Compound & Symmetry & System & Functional & Remark & Result \\
\hline
InAlP$_{2}$ & P$\bar{4}$m2 & Cr-for-Al substitution, chemical potentials referenced to the elemental phases & HSE06 & a hybrid suits this metal reservoir poorly; not checked against measurements & formation energy for E$_{F}$ in the middle of the band gap 1.45 eV; preferred defect charge q with the electron chemical potential at mid-gap -1 e; defect formation energy of the +1 charge state for E$_{F}$ at the valence band edge 1.55 eV; defect formation energy of the 0 charge state for E$_{F}$ at the valence band edge 1.70 eV; defect formation energy of the -1 charge state for E$_{F}$ at the valence band edge 2.58 eV; defect formation energy of the -2 charge state for E$_{F}$ at the valence band edge 4.83 eV \\
stibnite antimony trisulfide & Pnma & P-for-Sb substitution, 4c Wyckoff site, 6 S neighbors at an average of 2.84 Å, chemical potentials referenced to the elemental phases (Δμ$_{i}$ = 0) & rev-vdW-DF2 with HSE06 band edges & a lower state may be missing; not checked against measurements & formation energy for E$_{F}$ in the middle of the band gap 0.59 eV; preferred defect charge q with the electron chemical potential at mid-gap 0.00 e \\